Computed values

Within PBEsol, Sr2NF [Fd-3m] is found to have a G<sub>Hill</sub> of 37.99 GPa, an isotropic Young's modulus in the Voigt–Reuss–Hill (VRH) scheme of 94.58 GPa, an elastic stiffness c11 of 107.9 GPa, an elastic stiffness c12 of 38.78 GPa, an elastic stiffness c44 of 40.47 GPa and a Poisson's ratio (Voigt–Reuss–Hill average) of 0.245.
AlO<sub>3</sub>Y [Imma, No. 74] (-3% [100] uniaxial strain) was studied in SCAN+rVV10, where its calculated E<sub>g</sub> equals 4.89 eV.
Within r2SCAN, AlP [P4<sub>2</sub>/mnm, No. 136] ((100)-plane biaxial strain: -1.5%) is found to have a strain energy of 3.628 meV atom⁻¹ and a half-trace of the in-plane stress tensor (compression negative) of -1.758 GPa.
Cu<sub>2</sub>MgZn [P4/mmm, No. 123] was studied in TM (remark: doubtful), where its Fermi-surface average of v<sub>F</sub> equals 11.58 10⁵ m/s.